Calculated properties

Q: What does DFT-PBE give for O3-NaScO₂ in No. 166?
A: The magnetization M is 0.00 μ_B/atom.

Q: What does r²SCAN+rVV10 give for Cu3PS4 in Pmn21?
A: The magnetization M is 0.00 μ_B/atom.

Q: What does DFT-r2SCAN give for HfAuCd in P-62m?
A: The magnetization M is 0.13 μ_B/atom.

Q: What does DFT-r2SCAN give for Th₃Co₂Ga₄Ge₃ in No. 65 (remark: the magnetic order is undecided)?
A: The magnetization M is 0.03 μ_B/atom.

Task: estimate the DFT-PBE result for YCl in R-3m.
Answer: magnetization M 0.39 μ_B/atom

Task: estimate the DFT-r2SCAN result for UPdSn in No. 186.
Answer: magnetization M 0.00 μ_B/atom

Q: What does r²SCAN+rVV10 give for VCl₂F₂ in No. 13?
A: The magnetization M is 0.20 μ_B/atom.

Task: estimate the DFT-PBE result for Er₃Pd₂Al₃Ge in No. 189 (remark: 4f moments left out).
Answer: magnetization M 0.00 μ_B/atom

Q: What does r²SCAN+rVV10 give for AgHg₄O₄F in No. 15?
A: The magnetization M is 0.00 μ_B/atom.

Task: estimate the DFT-r2SCAN result for Al(OH)F2 in Cmm2.
Answer: magnetization M 0.00 μ_B/atom

Task: estimate the DFT-r2SCAN result for ScTiFe₂ in No. 225.
Answer: magnetization M 0.53 μ_B/atom

Task: estimate the DFT-PBE result for Cu3VTe4 in P-43m.
Answer: magnetization M 0.00 μ_B/atom

Task: estimate the r²SCAN+D3 result for OsC3O3I2 in C2/m.
Answer: magnetization M 0.00 μ_B/atom

Task: estimate the DFT-r2SCAN result for KMgPO4 in I-4.
Answer: magnetization M 0.00 μ_B/atom

Task: estimate the DFT-r2SCAN result for CaSn₃ in No. 221.
Answer: magnetization M 0.00 μ_B/atom

Q: What does DFT-r2SCAN give for NaEuTi2O6 in Pmc21?
A: The magnetization M is 0.60 μ_B/atom.

Task: estimate the r²SCAN+U result for MnSbO₂F in No. 9.
Answer: magnetization M 0.00 μ_B/atom

Q: What does DFT-PBE give for LiB₇ in No. 65?
A: The magnetization M is 0.00 μ_B/atom.

Q: What does r²SCAN+rVV10 give for CrVO₃ in No. 161 (remark: the magnetic order is undecided)?
A: The magnetization M is 0.20 μ_B/atom.

Task: estimate the r²SCAN+rVV10 result for LiOH·H₂O in No. 40.
Answer: magnetization M 0.00 μ_B/atom

Q: What does PBE+U give for Ba₂CoSi₂O₇ in No. 15?
A: The magnetization M is 0.00 μ_B/atom.

Q: What does r²SCAN+rVV10 give for CdSbS₂Br in No. 12?
A: The magnetization M is 0.00 μ_B/atom.

Task: estimate the DFT-PBE result for RbNbCl₃ in No. 194.
Answer: magnetization M 0.00 μ_B/atom

Q: What does DFT-r2SCAN give for CsRbTlCl₃ in No. 139?
A: The magnetization M is 0.00 μ_B/atom.